Compound & Space group & Method & Remark & Result \\
\hline
Rb2HgSe & Fm-3m & mTASK & - & hole mass (harmonic mean over directions) 1.221 m_e \\
InPd & Pm-3m & mBEEF & doubtful & density of states within about 0.4 eV of the Fermi level 0.341 states/eV per atom \\